First-principles data

KAlSeTe in I212121 by hybrid DFT (HSE06) → D_calc 3.429 g/cm3, mean nearest-neighbour (NN) spacing 2.689 Å, length of lattice vector a 7.284 Å, cell parameter along the b axis 7.611 Å, c lattice constant 9.528 Å, average distance from Se to its 2 nearest neighbors 2.401 Å
AgScSrTe₃(100) surface in P2₁/m, 16.2 Å thick film by DFT (PBEsol) → electron affinity χ 4.64 eV